Computed values

RuPd3Ge4 (Pm, No. 6) was studied in r2SCAN, where its density of states N(E) averaged over approximately EF ± 0.2 eV equals 0.336 states/eV per atom.

21H-silicon carbide (P3m1, No. 156) ((0001) in-plane biaxial strain of +1%) was studied in HSE06, where its calculated min. direct gap equals 3.690 eV, its energy difference ΔE with respect to the unstrained lattice equals 3.958 meV per atom and its average in-plane stress (tensile positive) equals 6.047 GPa. Experimentally, unstrained SiC (3C, F-43m) has a smallest direct gap of 6.0 eV (298 K).